Simulation summary

Calculations on Ni on La's site in hexagonal La2O3 (P-3m1) (charge -2, spin 1/2, about C1 symmetry, nucleus: La with 7 O at 2.37 to 2.74 Å and 1 Ni at 3.00 Å, 3.0 Å from the atom with the most spin) with PBEsol on HSE06 geometries (remark: hardly checked against measurements for such a metal; the isotropic part lacks core polarization) yield a ¹³⁹La isotropic hyperfine coupling constant of -5.07 MHz and an anisotropic ¹³⁹La hyperfine coupling constant b (A∥ = a + 2b) of -0.56 MHz.